| compound | case | functional | remark | log10 of the Cu(111)/SiO2 uptake rate ratio at 150 °C | log10 of the Cu(111)/SiO2 uptake rate ratio at 250 °C |
|---|---|---|---|---|---|
| clean copper (111) versus OH-terminated amorphous SiO2 (4.1 OH/nm²) | initial uptake of tetrakis(dimethylamido)hafnium after the inhibitor 1,3-dimethylimidazol-2-ylidene (100 Pa; a full layer wherever it stays), precursor at 10 Pa | transition-state theory on rev-vdW-DF2//r²SCAN+rVV10 (no better than guessing on published processes) | this method missed its lab check on sticking probabilities; first steps on ideal surfaces, not a film's selectivity; one patch of a glass that a learned potential made; the slab has a lower form; this approach missed its lab check on selectivity; uptake on Cu(111) is rough; uptake on SiO2 is rough | -23.1 | -18.7 |